Computed values

Hf3CSb (Cmcm), (021) surface; DFT (r2SCAN); surface energy 1.88 J/m2
Zn$_2$NCl (Pna2$_1$, no. 33); r2SCAN+rVV10; bulk modulus 56 GPa
LuInO$_3$ (P6$_3$cm, no. 185), (11$\bar{2}$0) facet; DFT (r2SCAN); surface energy 1.04 J/m2
Zr$_2$Ir (I4/mcm, no. 140); DFT-PBEsol; density 10.54 g/cm³; energy above competing phases 3 meV/atom; states at Fermi level 1.25 per eV per atom